Calculated properties

Crystal	System	Method	Remark	Result
non-crystalline In–Ga–Zn oxide with [In]:[Ga]:[Zn] = 4:1:1	O atom (bonded to 2 In and 1 Ga; 2.57 Å from the defect) at interstitial H (charge -1; as a hydroxyl; nearest metals In at 2.6 Å, In at 2.7 Å, In at 2.7 Å, In at 3.0 Å and In at 3.1 Å)	r²SCAN	such values missed their lab check; a learned potential made the glass; it may ionize in a larger cell; metals trap two of the electrons, and in HSE06 such forms are almost never as stable as charge +1	¹⁷O C_Q 5.16 MHz; EFG tensor asymmetry 0.37
amorphous ternary oxide containing indium and gallium in a mole ratio of 2 to 1	O atom (bonded to 2 In and 1 Ga; to 3 In and 1 Ga without the defect; 3.40 Å from the defect) at an O vacancy (charge 0; the missing O was bonded to 4 In; nearest metals In at 1.6 Å, In at 2.2 Å, In at 2.2 Å, In at 2.6 Å and In at 3.6 Å)	LAK on r2SCAN geometries	such values missed their lab check; a learned potential made the glass	¹⁷O C_Q 3.64 MHz
amorphous ternary oxide containing indium and gallium in a mole ratio of 1 to 5	O atom (bonded to 1 In and 3 Ga; to 1 In and 2 Ga without the defect; 3.20 Å from the defect) at interstitial H (charge -1; as a hydroxyl; nearest metals Ga at 2.6 Å, In at 2.7 Å, Ga at 2.8 Å, Ga at 3.1 Å and Ga at 3.2 Å)	LAK on r2SCAN geometries	such values missed their lab check; a learned potential made the glass; metals trap two of the electrons, and in HSE06 such forms are almost never as stable as charge +1; includes a lasting rearrangement of the glass	¹⁷O C_Q 3.20 MHz
amorphous ternary oxide containing gallium and zinc in a mole ratio of 1 to 1	O atom (bonded to 2 Ga and 1 Zn; 2.78 Å from the defect) at an O vacancy holding one H (charge +1; as H on metal; the missing O was bonded to 2 Ga and 1 Zn; nearest metals Ga at 1.8 Å, Ga at 1.9 Å, Zn at 2.6 Å, Zn at 2.9 Å and Ga at 3.3 Å)	r²SCAN	such values missed their lab check; a learned potential made the glass	¹⁷O C_Q 3.99 MHz; EFG tensor asymmetry 0.56
amorphous Ga-Zn oxide (Ga:Zn = 2:1)	O atom (bonded to 2 Ga and 1 Zn at 1.84 to 1.98 Å), defect-free, quenched sample 4	LAK on r2SCAN geometries	such values missed their lab check; a learned potential made the glass	¹⁷O C_Q -1.96 MHz
amorphous ternary oxide containing gallium and zinc in a mole ratio of 5 to 1	O atom (bonded to 2 Ga and 1 Zn; 3.44 Å from the defect) at interstitial H (charge -1; as a hydroxyl; nearest metals Zn at 2.5 Å, Ga at 2.5 Å, Ga at 2.6 Å, Ga at 2.6 Å and Ga at 2.8 Å)	r²SCAN	such values missed their lab check; a learned potential made the glass; metals trap two of the electrons	¹⁷O C_Q 5.43 MHz; EFG tensor asymmetry 0.56
amorphous ternary oxide containing indium and zinc in a mole ratio of 5 to 1	O atom (bonded to 4 In; 3.32 Å from the defect) at interstitial H (charge +1; as a hydroxyl; nearest metals In at 2.5 Å, In at 2.6 Å, In at 2.7 Å, In at 2.8 Å and In at 3.2 Å)	LAK on r2SCAN geometries	such values missed their lab check; a learned potential made the glass	¹⁷O C_Q 1.37 MHz
amorphous In-Zn oxide (In:Zn = 1:2)	O atom (of a hydroxyl; neighbours Zn at 2.07 Å (which has 4 O), In at 2.17 Å (5 O), Zn at 2.21 Å (4 O); H at 0.974 Å; 0.97 Å from the defect) at an O vacancy holding two H (charge +2; as one H on metal and a hydroxyl; the missing O was bonded to 2 In and 2 Zn; nearest metals In at 2.1 Å, Zn at 2.1 Å, Zn at 2.4 Å, In at 2.8 Å and Zn at 3.0 Å)	r²SCAN	such values missed their lab check; a learned potential made the glass	¹⁷O C_Q -6.17 MHz; EFG tensor asymmetry 0.18
amorphous In-Ga-Zn oxide (In:Ga:Zn = 1:4:1)	O atom (bonded to 1 In, 2 Ga and 1 Zn; 2.58 Å from the defect) at an O vacancy holding one H (charge +1; as H on metal; the missing O was bonded to 1 In, 2 Ga and 1 Zn; nearest metals Ga at 1.8 Å, Zn at 2.1 Å, Ga at 2.3 Å, In at 2.4 Å and Ga at 3.5 Å)	LAK on r2SCAN geometries	such values missed their lab check; a learned potential made the glass	¹⁷O C_Q -2.62 MHz
amorphous In-Zn oxide (In:Zn = 2:1)	O atom (bonded to 3 In; 2.71 Å from the defect) at interstitial H (charge -1; as H on metal; nearest metals In at 1.9 Å, In at 2.0 Å, Zn at 2.9 Å, In at 3.1 Å and In at 3.1 Å)	r²SCAN	such values missed their lab check; a learned potential made the glass; usually not the lowest form at this charge	¹⁷O C_Q 3.64 MHz; EFG tensor asymmetry 0.57
non-crystalline In–Ga–Zn oxide with [In]:[Ga]:[Zn] = 2:1:3	O atom (bonded to 1 In, 1 Ga and 2 Zn; 3.19 Å from the defect) at an O vacancy holding one H (charge -1; as H on metal; the missing O was bonded to 1 In and 3 Zn; nearest metals Zn at 2.0 Å, Zn at 2.2 Å, In at 2.2 Å, Zn at 2.4 Å and Zn at 3.2 Å)	HSE06 on r2SCAN geometries	such values missed their lab check; a learned potential made the glass; it may ionize in a larger cell; metals trap two of the electrons, and in HSE06 such forms are almost never as stable as charge +1	¹⁷O C_Q 4.64 MHz
amorphous In-Ga-Zn oxide (In:Ga:Zn = 3:2:1)	O atom (bonded to 1 In and 2 Ga; 2.98 Å from the defect) at interstitial H (charge -1; as a hydroxyl; nearest metals Ga at 2.6 Å, In at 2.7 Å, In at 2.8 Å, In at 3.0 Å and In at 3.4 Å)	LAK on r2SCAN geometries	such values missed their lab check; a learned potential made the glass; it may ionize in a larger cell; metals trap two of the electrons, and in HSE06 such forms are almost never as stable as charge +1; the sign means little, as η is near 1	¹⁷O C_Q -3.71 MHz